Computed values

PtSeS (P212121)
functional: r2SCAN+rVV10
net magnetization: 0.00 μB/atom

SrRe2O8 (P4/nnc)
functional: r2SCAN, of the electrons alone, at long wavelengths
index of refraction (n): 1.570
optical anisotropy Δn: 0.018

TiTeS (P3m1)
functional: r2SCAN+D4, for the best-conducting or the mean polarisation
photon energy at which the imaginary part of the interband dielectric function reaches 1 (highest-conductivity polarization or polarization average): 0.43 eV
lowest plasmon energy (best-conducting or mean polarization): 5.86 eV

Cd5Te4Cl2 (C2)
functional: G0W0 with spin-orbit coupling
theoretical band gap: 1.77 eV